Calculations on the reaction O-[C10H23Si]* + MoO2Cl2 → O-MoOCl2(O[C10H23Si])* at a full inhibitor layer of (dimethylamino)dimethyl(octyl)silane (bound by SiMe2(nOct)(NMe2) + H* → SiC10H23* + C2H7N; 2.8 per nm²), less one molecule per cell, on a-SiO$_2$ with an OH site density of 4.1 sites/nm² (slab cell with a surface area of 1.45 nm²) with rev-vdW-DF2//r2SCAN+rVV10 (remark: not checked against measurements; one patch of a glass that a learned potential made; the reference layer relaxed to a lower form; the slab has a lower form) yield a saddle-point energy relative to the isolated reactants of 1.24 eV, a reaction barrier from the adsorbed state of 1.73 eV and an energy of the adsorbed products relative to the separated reactants of -0.13 eV.
With optB88-vdW//r2SCAN+rVV10, we obtain for the reaction O-[C6H11]* + MoO2Cl2 → O-MoOCl2(O[C6H11])* at a full inhibitor layer of 3-hexyne (bound by hexyne + H* → C6H11*; 2.7 per nm²), less one molecule per cell, on native oxide of tungsten, modeled as amorphous WO$_3$ with 4.1 OH per nm² (slab cell with a surface area of 1.46 nm²) (remark: not checked against measurements; one patch of a glass that a learned potential made) a saddle-point energy relative to the isolated reactants of 1.37 eV, a reaction barrier from the adsorbed state of 2.08 eV and an energy of the adsorbed products relative to the separated reactants of -0.35 eV.
Calculations on the reaction Ru(PhEt)(Et-chd) → Ru(PhEt)* + Et-chd* (Ru(PhEt)(Et-chd) = (1-ethyl-1,4-cyclohexadiene)(ethylbenzene)ruthenium) at a full inhibitor layer of aniline (bound by aniline → C6H6N* + ½ H2; 5.4 per nm²) on bare (111) face of copper (slab cell with a surface area of 1.48 nm²) with r2SCAN+rVV10 (remark: not checked against measurements; a surface atom is drawn up, over an unknown barrier; from a constrained structure, not a true saddle) yield a saddle-point energy relative to the isolated reactants of 3.33 eV, a reaction barrier from the adsorbed state of 4.01 eV and a ΔE$_{TS}$, inhibited minus uninhibited surface, each at its best site of 3.60 eV.
With rev-vdW-DF2//r2SCAN+rVV10, we obtain for the reaction Ru(EtCp)2 → C14H17Ru* + H* (by C-H scission, on the surface's metal atoms; Ru(EtCp)2 = bis(ethylcyclopentadienyl)ruthenium) at a full inhibitor layer of aniline (bound by aniline → C6H6N* + ½ H2; 3.9 per nm²) on Mo(110), with half a layer of O in threefold hollows (2×1) (1.82 nm² cell) (remark: not checked against measurements) a saddle-point energy relative to the isolated reactants of 2.66 eV, a reaction barrier from the adsorbed state of 3.27 eV, a ΔE$_{TS}$, inhibited minus uninhibited surface, each at its best site of 2.89 eV and an energy of the adsorbed products relative to the separated reactants of 2.21 eV.
Calculations on the reaction Ru(EtCp)(NC4H4) → Ru(NC4H4)* + EtCp* (Ru(EtCp)(NC4H4) = (ethylcyclopentadienyl)(pyrrolyl)ruthenium) on bare (111) face of platinum (slab cell with a surface area of 1.07 nm²) with r2SCAN+rVV10 (remark: this method missed its lab check on barriers; crowded by its periodic images; its electronic state is in doubt) yield a saddle-point energy relative to the isolated reactants of -1.40 eV and a greatest barrier out of a local minimum on the reaction path of 1.04 eV.
Calculations on the reaction HfCl4 → HfCl4* (between the inhibitors) at a full inhibitor layer of (dimethylamino)dimethyl(octyl)silane (bound by SiMe2(nOct)(NMe2) → SiC12H28N* + ½ H2; 1.9 per nm²) on bare Ru(0001) (1.57 nm² cell) with optB88-vdW//r2SCAN+rVV10 (remark: not checked against measurements; the inhibitors move aside, over an unknown barrier; the top may be a constrained point on the way into the layer) yield a saddle-point energy relative to the isolated reactants of -1.00 eV and a reaction barrier from the adsorbed state of -0.08 eV.
Calculations on the reaction SiH2I2 → SiH2I* + I* at a full inhibitor layer of butanethiol (bound by BuSH → C4H9S* + ½ H2; 6.1 per nm²), less one molecule per cell, on bare (110) face of tungsten (slab cell with a surface area of 1.48 nm²) with rev-vdW-DF2//r2SCAN+rVV10 (remark: not checked against measurements; the inhibitors move aside, over an unknown barrier; the reference layer relaxed to a lower form; the top may be a constrained point on the way into the layer) yield a saddle-point energy relative to the isolated reactants of -0.06 eV.
With rev-vdW-DF2//r2SCAN+rVV10, we obtain for the reaction O-H* + Ru(EtCp)2 → O-Ru(EtCp)* + EtCpH (Ru(EtCp)2 = bis(ethylcyclopentadienyl)ruthenium) at a full inhibitor layer of butanethiol (bound by BuSH + OH* → C4H9S* + H2O; 5.8 per nm²), less one molecule per cell, on hydroxylated (0001) face of hexagonal La$_2$O$_3$ at an areal OH density of 10.0 nm⁻² (slab cell with a surface area of 1.20 nm²) (remark: not checked against measurements; from a constrained structure, not a true saddle; the slab has a lower form; the surface has many forms, and lower ones may exist) a saddle-point energy relative to the isolated reactants of 6.47 eV, a reaction barrier from the adsorbed state of 7.20 eV and a ΔE$_{TS}$, inhibited minus uninhibited surface, each at its best site of 5.02 eV.
With rev-vdW-DF2//r2SCAN+rVV10, we obtain for the reaction [C7H7N]H* + Hf(NMe2)4 → [C7H7N]Hf(NMe2)3* + HNMe2 (Hf(NMe2)4 = tetrakis(dimethylamido)hafnium) at a full inhibitor layer of p-toluidine (bound by toluidine + OH* → C7H8N* + H2O; 4.2 per nm²) on a-HfO$_2$ with an OH site density of 6.7 sites/nm² (slab cell with a surface area of 1.19 nm²) (remark: not checked against measurements; from a constrained structure, not a true saddle; one patch of a glass that a learned potential made) a saddle-point energy relative to the isolated reactants of 4.14 eV and a reaction barrier from the adsorbed state of 4.73 eV.
With r2SCAN+rVV10, we obtain for the reaction Hf(MeCp)2Me(OMe) → Hf(MeCp)2(OMe)* + Me* (Hf(MeCp)2Me(OMe) = methoxo(methyl)bis(methylcyclopentadienyl)hafnium) on bare C54-TiSi2(001) (1.57 nm² cell) (remark: this method missed its lab check on barriers; the saddle may be that of another motion; the slab has a lower form) a saddle-point energy relative to the isolated reactants of -1.48 eV.
With optB88-vdW//r2SCAN+rVV10, we obtain for the reaction O-[C4H12NSi]* + Hf(NMe2)4 → O-Hf(NMe2)3* + [C4H12NSi]NMe2 (Hf(NMe2)4 = tetrakis(dimethylamido)hafnium) at a full inhibitor layer of bis(dimethylamino)dimethylsilane (bound by SiMe2(NMe2)2 + H* → SiC4H12N* + C2H7N; 2.0 per nm²), less one molecule per cell, on amorphous MoO3 with 4.1 OH per nm² (a model of molybdenum's native oxide) (1.46 nm² cell) (remark: not checked against measurements; a structure isn't fully relaxed; from a constrained structure, not a true saddle; its electronic state is in doubt; may be too low, as electrons probably enter the slab's coarsely sampled conduction band; one patch of a glass that a learned potential made) a saddle-point energy relative to the isolated reactants of -0.18 eV and a reaction barrier from the adsorbed state of 1.95 eV.
Calculations on the reaction Ru(cymene)(chd) → Ru(chd)* + cymene* (Ru(cymene)(chd) = (1,3-cyclohexadiene)(p-cymene)ruthenium) at a full inhibitor layer of bis(dimethylamino)dimethylsilane (bound by SiMe2(NMe2)2 → SiC4H12N* + C2H6N*; 1.1 per nm²) on TiN (100), bare (slab cell with a surface area of 1.78 nm²) with rev-vdW-DF2//r2SCAN+rVV10 (remark: not checked against measurements; from a constrained structure, not a true saddle; its electronic state is in doubt) yield a saddle-point energy relative to the isolated reactants of 4.58 eV and a reaction barrier from the adsorbed state of 5.27 eV.
With rev-vdW-DF2//r2SCAN+rVV10, we obtain for the reaction [C4H9S]* + Ru(tmm)(CO)3 → [C4H9S]Ru(tmm)(CO)2* + CO (Ru(tmm)(CO)3 = tricarbonyl(trimethylenemethane)ruthenium) at a full inhibitor layer of butanethiol (bound by BuSH → C4H9S* + H*; 4.4 per nm²), less one molecule per cell, on bare Pnma-NiSi(010) (b < a, c) (slab cell with a surface area of 1.13 nm²) (remark: not checked against measurements; a spectator ligand has slipped on or left its metal; from a constrained structure, not a true saddle; the products lie above the transition state; the reference layer relaxed to a lower form; the slab has a lower form) a saddle-point energy relative to the isolated reactants of 2.33 eV.
Calculations on the reaction Ru(tmm)(CO)3 → C7H5O3Ru* + H* (by C-H scission; Ru(tmm)(CO)3 = tricarbonyl(trimethylenemethane)ruthenium) at a full inhibitor layer of butanethiol (bound by BuSH + OH* → C4H9S* + H2O; 5.7 per nm²) on native cobalt oxide, modelled as wurtzite CoO(0001) with 5.7 bridging OH/nm² (slab cell with a surface area of 1.40 nm²) with r2SCAN+rVV10 (remark: not checked against measurements; a structure isn't fully relaxed; from a constrained structure, not a true saddle) yield a saddle-point energy relative to the isolated reactants of 6.10 eV, a reaction barrier from the adsorbed state of 6.48 eV and a ΔE$_{TS}$, inhibited minus uninhibited surface, each at its best site of 5.87 eV.
Calculations on the reaction Hf(NMe2)4 → C8H23HfN4* + H* (by C-H scission, on the surface's metal atoms; Hf(NMe2)4 = tetrakis(dimethylamido)hafnium) at a full inhibitor layer of 3-hexyne (bound by hexyne → C6H9* + ½ H2; 3.2 per nm²) on bare cubic TaN(100), distorted (slab cell with a surface area of 1.54 nm²) with rev-vdW-DF2//r2SCAN+rVV10 (remark: not checked against measurements; its electronic state is in doubt; the ideal slab's distortion is peculiar to this cell) yield a saddle-point energy relative to the isolated reactants of 1.11 eV, a reaction barrier from the adsorbed state of 1.80 eV and a ΔE$_{TS}$, inhibited minus uninhibited surface, each at its best site of 3.95 eV.
Calculations on the reaction Si-H* + Ru(EtCp)2 → Si-Ru(EtCp)* + EtCpH (Ru(EtCp)2 = bis(ethylcyclopentadienyl)ruthenium) at a full inhibitor layer of butanethiol (bound by BuSH + NH2* → C4H9S* + NH3; 3.4 per nm²), less one molecule per cell, on (2×1)-reconstructed Si(100) with each dimer capped by one NH$_2$ and one H (NH$_2$ groups all on the same side of the row) (slab cell with a surface area of 1.18 nm²) with rev-vdW-DF2//r2SCAN+rVV10 (remark: not checked against measurements; a spectator ligand has slipped on or left its metal; an unconfirmed saddle) yield a saddle-point energy relative to the isolated reactants of 1.26 eV.
With HSE06-D3(BJ)//r2SCAN+rVV10, we obtain for the reaction O-H* + Si3H8 → O-SiH(SiH3)2* + H2 on a-Al$_2$O$_3$ with an OH site density of 7.2 sites/nm² (slab cell with a surface area of 1.11 nm²) (remark: r2SCAN+rVV10 missed its lab check on barriers; a higher saddle may lie on the way; an unconfirmed saddle; one patch of a glass that a learned potential made; other bonds change too; the slab has a lower form) a saddle-point energy relative to the isolated reactants of 0.23 eV.
With r2SCAN+rVV10, we obtain for the reaction Ge-H* + Ru(tmm)(CO)3 → Ge-Ru(CO)3(tmm·H)* (Ru(tmm)(CO)3 = tricarbonyl(trimethylenemethane)ruthenium) at a full inhibitor layer of (dimethylamino)trimethylsilane (bound by SiMe3(NMe2) + H* → SiC3H9* + C2H7N; 3.3 per nm²) on Si$_{0.5}$Ge$_{0.5}$(100) whose mixed Si-Ge dimers bear OH on Si and H on Ge, on alternating sides of the row (slab cell with a surface area of 1.22 nm²) (remark: not checked against measurements; a structure isn't fully relaxed; from a constrained structure, not a true saddle; one random arrangement of the alloy) a saddle-point energy relative to the isolated reactants of 4.13 eV, a reaction barrier from the adsorbed state of 4.61 eV and a ΔE$_{TS}$, inhibited minus uninhibited surface, each at its best site of 3.08 eV.
With r2SCAN+rVV10, we obtain for the reaction MoCl5 → MoCl5* (in which the surface's O-H bond parts) on GaN(0001), with OH on three in four of the top Ga atoms and H2O on the rest (1.05 nm² cell) (remark: this method missed its lab check on barriers; from a constrained structure, not a true saddle; the polar slab has an unscreened field; the slab has a lower form) a saddle-point energy relative to the isolated reactants of -0.48 eV.
Calculations on the reaction Ru(tmm)(CO)3 → Ru(tmm)(CO)2* + CO* (Ru(tmm)(CO)3 = tricarbonyl(trimethylenemethane)ruthenium) on NiAl (110), bare (slab cell with a surface area of 0.92 nm²) with RPBE//r2SCAN+rVV10 (remark: r2SCAN+rVV10 missed its lab check on barriers; a higher saddle may lie on the way; a lower path may exist) yield a saddle-point energy relative to the isolated reactants of 1.44 eV.
Calculations on the reaction [C6H6N]* + MoCl5 → Cl* + [C6H6N]MoCl4 at a full inhibitor layer of aniline (bound by aniline → C6H6N* + H*; 3.6 per nm²) on CoSi$_2$(111) terminating in a Si-Co-Si sandwich layer, without adsorbates (slab cell with a surface area of 1.10 nm²) with optB88-vdW//r2SCAN+rVV10 (remark: not checked against measurements; an unconfirmed saddle) yield a saddle-point energy relative to the isolated reactants of 0.56 eV.